compound, symmetry, system, functional, remark, energy difference ΔE with respect to the Cmcm phase [meV per atom]
La2GaTe, "R-3m, #166", -, LDA, doubtful: it includes the strain energy of another functional's geometry, 91.06
CsCl-type YPd, -, -, sX-LDA, doubtful: it includes the strain energy of another functional's geometry, 52.64
BaPdSn2, "C2/c, #15", -, AM05, doubtful: it includes the strain energy of another functional's geometry, 80.54
NTe, Cmcm, started as P21/c, HSE06, doubtful: it includes the strain energy of another functional's geometry, 2.78
CuAl, "R-3m, #166", -, PET-OMat-S (machine-learned potential), -, 43.96
NaHg, Pm-3m, -, LDA, doubtful: it includes the strain energy of another functional's geometry, 17.14
HfGe2, I4/mmm, -, PET-OMat-S (machine-learned potential), -, 235.0
LaBi2, "Cmmm, #65", -, r2SCAN, doubtful: it includes the strain energy of another functional's geometry, 8.61
rock-salt tin selenide, -, initial space group Pmmn, MACE-MPA-0 (machine-learned potential), doubtful: it includes the strain energy of another functional's geometry, -6.63